First-principles data

interstitial F at the coincidence interface of tetragonal WSi2(110) with Si-terminated 3C-SiC(111), most stable site, one solute atom per 0.71 nm², matched at 4:9 surface cells, rotated by 0.2°, SiC strained by -1.7% and -2.5% by r2SCAN (remark: an idealized interface, with no sites tried inside the SiC) → r_min(F–Si) measured from the solute 1.73 Å, r_min(F–W) measured from the solute 2.35 Å, F solute charge from Bader analysis -0.99 e, fluorine solute atomic volume from Voronoi analysis 12.1 Å³
interstitial F at the (101) twin grain boundary in C54-phase TiSi2, most stable site, one solute atom per 0.80 nm², with a the shortest axis and c the longest by r2SCAN → r_min(F–Si) measured from the solute 1.69 Å, r_min(F–Ti) measured from the solute 2.20 Å, F solute charge from Bader analysis -0.98 e, fluorine solute atomic volume from Voronoi analysis 11.3 Å³
interstitial fluorine at the (113)[1-10] Σ11 symmetric tilt grain boundary of fluorite NiSi2, preferred segregation site, areal solute density 1/0.72 nm⁻² by r2SCAN → r_min(F–Si) measured from the solute 1.65 Å, F solute charge from Bader analysis -0.93 e, fluorine solute atomic volume from Voronoi analysis 15.0 Å³
F interstitial at the (211) twin boundary of C11b-type MoSi2, preferred segregation site, areal solute density 1/0.85 nm⁻² by r2SCAN → r_min(F–Si) measured from the solute 1.69 Å, r_min(F–Mo) measured from the solute 2.15 Å, F solute charge from Bader analysis -0.94 e, fluorine solute atomic volume from Voronoi analysis 12.0 Å³